Computed values

When In on the Si site (InSi) (site 1 of 2) in pseudowollastonite-type SrSiO3 (1 out of 6) is calculated with PBEsol, the net spin magnetic moment per cell is 0.999 μ_B and the maximum local spin moment is 0.152 μ_B.
When Nb on the Ge site (NbGe) in Fr2GeP2 (Ibam, #72) (dopant: Nb, 10%) is calculated with PBEsol, the net spin magnetic moment per cell is 1 μ_B and the maximum local spin moment is 0.388 μ_B.
When Cr substituting for Cu (site 1 of 2) in monoclinic Cu2SiS3 (Cc) (25% Cr) is calculated with r2SCAN, the net spin magnetic moment per cell is 5 μ_B and the maximum local spin moment is 3.863 μ_B.
When As on the S site (AsS) (4-fold site) in BiSbOS2 (Cmme, #67) (1 out of 12) is calculated with DD-RSH-CAM (remark: doubtful), the net spin magnetic moment per cell is 1 μ_B.
When P substituting for O (next to 2 Zr) in Ruddlesden-Popper Ba2ZrO4 (I4/mmm) (1 in 20) is calculated with r2SCAN+rVV10, the net spin magnetic moment per cell is 1 μ_B and the maximum local spin moment is 0.454 μ_B.
We ran SCAN+rVV10 on Ga5NbSe9 (P1, #1) (pair arrangement: intermediate) and found that its net spin magnetic moment per cell is 4 μ_B and its maximum local spin moment is 1.340 μ_B.
When the neutral vanadium vacancy (Vac(V)) in cubic perovskite VCsF3 (supercell size: 40 atoms) is calculated with r2SCAN, the net spin magnetic moment per cell is 1.009 μ_B and the maximum local spin moment is 2.469 μ_B.
When Ga on the Ni site (GaNi) in L12 Ni3Mn (Pm-3m, #221) (1 out of 24) is calculated with TM (remark: doubtful), the net spin magnetic moment per cell is 39.61 μ_B.
We ran r2SCAN on the neutral Hg vacancy (VHg) in HgCd2MgS4 (Pm, #6) (supercell size: 32 atoms) and found that its net spin magnetic moment per cell is 1.934 μ_B and its maximum local spin moment is 0.250 μ_B.
When Cl on the S site (ClS) in Rh2FeS4 (I41/amd, #141) (1 out of 16) is calculated with HISS, the net spin magnetic moment per cell is 15 μ_B and the maximum local spin moment is 3.223 μ_B.
When Mn on the In site (Mn(In)) (site 2 of 2) in monoclinic VInO4 (C2/m, #12) (1 out of 4) is calculated with HLE17, the net spin magnetic moment per cell is 4 μ_B and the maximum local spin moment is 3.908 μ_B.
We ran PBEsol on Ga on the C site (GaC) in 3R β-CuCNS (R3m, #160) (1 out of 8) (remark: doubtful: the moment doesn't fit the electron count, so bands are partly filled on this k-mesh) and found that its net spin magnetic moment per cell is 0.671 μ_B and its maximum local spin moment is 0.120 μ_B.